DFT results

| Crystal | Symmetry | Case | Functional | Density of states within about 0.4 eV of the Fermi level [states/eV per atom] |
|---|---|---|---|---|
| Sr2PdAg3Zn4 | P-4m2 | Hg substituting for Zn (site 1 of 3), 25% Hg | TM | 0.474 |
| ordered Hf0.5Ti0.5NbO4 | #25 | - | HSE | 0.137 |
| Ni2In3 | #164 | lutetium atom occupying an indium lattice site (11-fold site), substitution level 1/18 | GGA-PBEsol | 0.369 |
| Ir14PtAl3 | #65 | middle dopant pair | r²SCAN+SOC | 0.806 |
| Pt2S2SeTe | P2/m | neutral Te vacancy, 24-atom cell | r²SCAN-L | 0.255 |
| MgRh2PdB | #123 | neutral magnesium on the rhodium site, 30-atom supercell | HSE03 | 0.464 |
| TiV | #129 | - | r²SCAN | 1.490 |
| fluorite-type PtIn2 | - | - | BLYP | 0.427 |